Calculated properties

Si2H6* splitting into 2 SiH3* on Si-terminated NbSi2(10-12) precovered with 13.7 Si per nm², surface cell area 1.53 nm² / rev-vdW-DF2 (remark: the layer has a lower arrangement that the search missed) / breaking Si–Si bond length in the transition state: 2.62 Å / magnitude of the imaginary frequency at the transition state in the rigid-slab approximation: 305 cm^-1 / net Bader charge on the adsorbate in the activated complex: 0.05 e / ZPVE correction to the forward barrier height: -0.05 eV
baddeleyite-type HfO2, hafnium-site aluminum complexed with hafnium-site titanium (AlHf–TiHf), charge 0, spin 1/2, about C1 symmetry, nucleus: O with 1 Ti at 1.89 Å and 2 Hf at 2.12 to 2.21 Å, 2.65 Å from the atom with the most spin / r2SCAN on HSE06 geometries (remark: a lower, rearranged state exists; the sign means little, as η is near 1) / ¹⁷O quadrupole coupling constant: 1.92 MHz
hexagonal La2O3 (space group P-3m1), Cu on La's site, charge 0, atom: O with 3 La at 2.27 to 2.33 Å, 2.5 Å from the defect / r²SCAN / QTAIM atomic charge of O in the ground state: -1.33 e / Bader charge difference Δq of O (defective minus pristine crystal): 0.04 e
4H-SiC, carbon-site hydrogen (HC), 4H, H_C(k), q = -1, H relaxed off-site / HSE (remark: from a small supercell, whose images affect the defect strongly; rough, as an atom is too loosely held to be harmonic) / on-site IFC of H (softest axis): 2.4 eV/Å² / on-site force constant of H along the intermediate principal axis: 2.6 eV/Å² / largest eigenvalue of the on-site force-constant matrix of H: 13.3 eV/Å²
gas-phase formation of TiH3I and BH2I from TiH2I2 and BH3 via ligand exchange / collision-limit rate theory on ωB97M-V//ωB97X-D3(BJ) (remark: not checked against measurements; no saddle was found, and the real rate may be far lower; the pair may be trapped as a complex) / upper-bound log₁₀[k∞(100 °C)/(cm³ molec⁻¹ s⁻¹)]: -25.0 / upper-bound log₁₀[k∞(200 °C)/(cm³ molec⁻¹ s⁻¹)]: -21.5 / upper-bound log₁₀[k∞(300 °C)/(cm³ molec⁻¹ s⁻¹)]: -19.2 / upper-bound log₁₀[k∞(400 °C)/(cm³ molec⁻¹ s⁻¹)]: -17.6
N6 Ta5 (space group P63/mcm, No. 193), tantalum-site antimony (SbTa), most favorable crystallographically distinct site / optB86b-vdW on r2SCAN geometries (remark: not checked against measurements) / dissolution energy of Sb with elemental bulk Sb and Ta as reference states: 5.76 eV
isolated TiO2(101) slab of 6 cation layers cleaved from bulk anatase (I41/amd), p(2×1), clean surfaces, 1 Ce on Ti sites per 39 Å², dopants in the central layers / r2SCAN+rVV10 (remark: not checked against measurements) / average bond-vector change from doping in the 1-from-surface cation layer, both-face mean: 0.01 Å / average bond-vector change from doping in the 2-from-surface cation layer, both-face mean: 0.04 Å / average bond-vector change from doping in the 3-from-surface cation layer, both-face mean: 0.15 Å
Pt at the Rh(111)/α-Al2O3(0001) coincidence interface with Al-terminated α-Al2O3, energetically preferred site, 0.75 nm² of interface per solute atom, 3:1 surface cells matched at 30°, mismatch strain of -2.2% and -2.2% taken up by Al2O3 / r²SCAN (remark: an idealized interface, with no sites tried inside the Al2O3; the host has moments that may be an artifact) / shortest Pt-O distance from the solute: 2.48 Å / shortest Pt-Al distance from the solute: 2.53 Å / shortest Pt-Rh distance from the solute: 2.63 Å / local magnetic moment of the Pt solute from Hirshfeld analysis: 0.01 Bohr magnetons / site volume of the Pt solute from Voronoi tessellation: 14.0 Å^3
O1 Zn1, oxygen-site nitrogen complexed with the oxygen vacancy (NO–VO), charge +1, Cs symmetry, local vibrational mode: the highest of 3 found about its light atoms / r²SCAN (remark: its lab check passed, but had no case like this) / ν_harm: 705 cm^-1 / harmonic vibrational frequency with the defect's ¹⁴N replaced by ¹⁵N: 685 cm^-1
reaction Ni(Cp)* → Ni* + (Cp)* on Ni/Si-terminated NiSi(111) precovered with 10.4 O per nm², surface cell area 1.16 nm² / optB88-vdW//rev-vdW-DF2 (remark: the same calculation in rev-vdW-DF2 missed its lab check on clean surfaces' barriers; the surface itself rearranges; the layer rearranges into a lower form than its reference; an adsorbed state may be short-lived; the layer has a lower arrangement that the search missed; the saddle has no imaginary mode on a rigid slab; counts from the reactant's rearranged layer; the top may be too high, as its layer is in a higher form than the reactant's; the search may have missed a lower arrangement of the layer; may include a further rebuilding of the surface) / energy barrier for the surface reaction from the adsorbed initial state: 0.00 eV
rutile GeO2 (space group P42/mnm), Mn on Ge's site, charge -1, spin 2, about D2h symmetry, nucleus: O with 2 Ge at 1.85 to 1.87 Å and 1 Mn at 1.92 Å, 1.92 Å from the atom with the most spin, mean of 4 alike / PBEsol on HSE06 geometries / isotropic ¹⁷O hyperfine constant A_iso: 0.47 MHz / ¹⁷O dipolar hyperfine coupling T (A∥ = a_iso + 2T): -1.70 MHz / ¹⁷O quadrupole coupling constant: 6.91 MHz / site spin magnetisation (Voronoi-cell integration): 0.042 electrons
Si0.5Ge0.5(100)-(2×1) surface, each dimer atom capped by one Cl, etch step (*GeCl)(*Si)2SiCl + Cl(g) → (*Si)2SiCl2 + *GeCl• (Cl• breaking the Si-Ge dimer bond, from the Si side), site Si initially bonded to Cl (2.05 Å), Si (2.35 Å), Si (2.36 Å) and Ge (2.47 Å), 1.22 nm² cell / RPBE//r2SCAN+rVV10 (remark: not checked against measurements; one random arrangement of the alloy; without the halogen atom's spin-orbit coupling) / binding energy of the reactant on the surface before reaction (negative if bound): -0.09 eV / energy of reaction, separated reactants to product: -1.10 eV
anatase TiO2 with 1 Gd for Ti and 1 F for O in 16 formula units, lowest arrangement found, stress-free, space group Pm, the ideal anatase cell's axes a ≤ b / PBEsol on r2SCAN+rVV10 geometries (remark: this method missed its lab check; functionals give different space groups) / electronic contribution to the permittivity along a: 6.30 / bb component of the electronic dielectric tensor: 6.48 / clamped-ion dielectric constant in the c direction: 5.94
monoclinic Ga2O3, gallium-site iron (FeGa), charge -1, spin 2, on the Ga site with 6 O at a mean 2.00 Å, about Cs symmetry, nucleus: O with 3 Ga at 1.84 to 2.04 Å and 1 Fe at 2.10 Å, 2.1 Å from the atom with the most spin, mean of 3 alike / r2SCAN on HSE06 geometries (remark: the sign means little, as η is near 1) / ¹⁷O quadrupole coupling constant: 3.19 MHz
amorphous gallium zinc oxide with an atomic Ga:Zn ratio of 1:5, O atom (neighbours Zn at 1.93 Å (which has 4 O), Zn at 1.96 Å (3 O), Zn at 2.03 Å (4 O), Zn at 2.05 Å (4 O); 3.23 Å from the defect) at an O vacancy holding one H (charge 0; as H on metal; the missing O was bonded to 4 Zn; nearest metals Zn at 1.9 Å, Zn at 1.9 Å, Zn at 2.2 Å, Zn at 2.7 Å and Zn at 2.9 Å) / HSE06 on r2SCAN geometries (remark: a learned potential made the glass; it may ionize in a larger cell; this form is never the stable one in HSE06) / local s spin magnetization inside the PAW sphere: 0.005 electrons / l = 1 projected spin population in the atom's PAW augmentation sphere: 0.037 electrons
surface step Si3H8* → SiH3SiH2* + SiH3* on Si-terminated C54-TiSi2(111) with a preadsorbed F coverage of 15.4 nm⁻², surface cell area 1.36 nm² / harmonic transition-state theory on RPBE//rev-vdW-DF2 (remark: the layer has a lower arrangement that the search missed; the surface itself rearranges; counts from the reactant's rearranged layer; the top may be too high, as its layer is in a higher form than the reactant's; may include a further rebuilding of the surface; only an estimate, as no saddle converged) / base-10 logarithm of the reaction probability per incident gas molecule at 300 °C, if not blocked by the layer: -42.2
TiO2:B,Ta (α-PbO2 type, 1 B_Ti + 1 Ta_Ti per 16 f.u.), most favorable arrangement found, no external stress / HSE06 on r2SCAN+rVV10 geometries (remark: the same calculation in r2SCAN+rVV10 missed its lab check; the rutile cell can't hold a distortion that may lower it; these methods wrongly put other TiO2 phases below rutile; the α-PbO2-type cell's phonons weren't tested) / energy with the rutile phase taken as zero: 7.7 meV per formula unit
V_O + 2 H near the m-HfO2(001)/a-SiO2 interface, 0.7 Å from interface 1 in m-HfO2 / TASK (remark: one site in one model; a metastable level in HSE06; the passivant doesn't stay bonded at the defect; its depth differs with its charge; the same calculation in HSE06 missed its lab check) / Et − EV (+3/+2, m-HfO2): 1.01 eV
HfZrO4 (space group P21), interstitial Pd, an ordered alloy / r²SCAN (remark: the spin is unsure; a lower state may be missing) / unpaired electron count at charge -3: 1 / unpaired electron count at charge -4: 0.0 / Pd site-projected magnetic moment inside the PAW augmentation sphere, defect charge +3: 0.48 Bohr magnetons / Pd site-projected magnetic moment inside the PAW augmentation sphere, defect charge +1: 0.61 Bohr magnetons / Pd site-projected magnetic moment inside the PAW augmentation sphere, defect charge -3: 0.11 Bohr magnetons
amorphous In-Ga oxide (In:Ga = 1:5), O atom (bonded to 3 Ga; 2.05 Å from the defect) at an O vacancy with two H 3.9 and 4.1 Å away (charge 0; as two H on metals; the missing O was bonded to 3 Ga; the metals nearest to the vacant site are Ga at 2.1 Å, Ga at 2.1 Å, Ga at 2.8 Å, Ga at 2.9 Å and Ga at 2.9 Å) / LAK on r2SCAN geometries (remark: such values missed their lab check; a learned potential made the glass; includes a lasting rearrangement of the glass) / NQCC C_Q for ¹⁷O: 5.92 MHz
amorphous In-Zn oxide (In:Zn = 1:3), hydroxyl's O at interstitial H (charge +1) / r2SCAN with half a core hole (remark: such values missed their lab check; a learned potential made the glass; some sites include a lasting rearrangement of the glass) / mean of 31 site-resolved O K-edge NEXAFS onsets (threshold of 0.25 Mb, spectra broadened by 1 eV and calibrated to the experimental peak of ZnO): 533.44 eV / photon energy at which the O K-edge absorption cross-section rises to 0.25 Mb (lowest of 31 sites, 1 eV broadening, calibrated on the experimental ZnO peak): 532.76 eV / O K-edge onset (σ = 0.25 Mb, 1 eV broadening, calibrated to expt. ZnO peak, max. of 31 sites): 534.03 eV / site-to-site variation in the oxygen K-edge onset (1σ, 31 sites): 0.36 eV / mean O K-edge onset energy of the 6 sites coordinated by 2 In and 1 Zn (at a cross section of 0.25 Mb, 1 eV broadening, aligned to the experimental ZnO peak): 533.16 eV / mean O K-edge onset energy of the 4 sites coordinated by 1 In and 1 Zn (at a cross section of 0.25 Mb, 1 eV broadening, aligned to the experimental ZnO peak): 532.98 eV
intermediate in the gas-phase exchange of ligands between NbI5 and Al(C2H5)3 to give Nb(C2H5)I4 and Al(C2H5)2I, singlet, with both the reactant and the product bonds / PW6B95-D3(BJ)//ωB97X-D3(BJ) (remark: not checked against measurements) / enthalpy at 298 K with respect to the infinitely separated reactants: -79.0 kJ mol⁻¹
gas-phase formation of NbH2F3 and BH2F from NbHF4 and BH3 via ligand exchange / collision-limit rate theory on ωB97M-V//ωB97X-D3(BJ) (remark: not checked against measurements; no saddle was found, and the real rate may be far lower) / log10 per-collision reaction probability (upper bound, 100 °C, high-pressure limit): -2.6 / log10 per-collision reaction probability (upper bound, 200 °C, high-pressure limit): -2.0 / log10 per-collision reaction probability (upper bound, 300 °C, high-pressure limit): -1.6 / log10 per-collision reaction probability (upper bound, 400 °C, high-pressure limit): -1.3
Si2H6* → SiH3SiH2* + H* on Rh(111) precovered with 1.3 hfac nm⁻², 1.57 nm² cell, hfac: hexafluoroacetylacetonate / harmonic transition-state theory on rev-vdW-DF2 (remark: this method missed its lab check on clean surfaces' barriers; it may split as it lands; no saddle was found on the path; further bonds break past the saddle) / log10 of the forward rate coefficient in s⁻¹ at 200 °C: 12.9 / log10 of the forward rate coefficient in s⁻¹ at 300 °C: 13.0 / log10 of the forward rate coefficient in s⁻¹ at 400 °C: 13.1